Compound & Space group & Case & Theory & Remark & Result \\
\hline
Sr$_{2}$B$_{5}$O$_{9}$(OH)·H$_{2}$O & P1 & O-site F, Wyck. 1a, frac. coords. 0.85 0.21 0.21, most defect-favoring growth limit & r²SCAN with HSE06 band edges & - & defect formation energy E^f for a mid-gap Fermi level 1.72 eV \\
calcium-ferrite-type CaCo$_{2}$O$_{4}$ & - & - & r²SCAN with HSE06 band edges & only lower bounds & p-type pinning energy E$_{pin}$(p) − E$_{VBM}$ -0.96 eV; n-type doping limit below the CBM 0.95 eV \\
Ag$_{2}$NiCr$_{2}$S$_{6}$ & C2/m & (100) slab, S termination above 2 S, from the bulk band edges & HSE06 & - & E$_{vac}$ − E$_{VBM}$ 6.4 eV \\
Ba$_{2}$GeTe$_{2}$Se$_{2}$ & P2$_{1}$/m & Ge-site Al, in the growth environment that most promotes this defect & r²SCAN+rVV10 with HSE06 band edges & further charges may be stable & defect formation energy of the -1 charge state for E$_{F}$ at the valence band edge 0.98 eV \\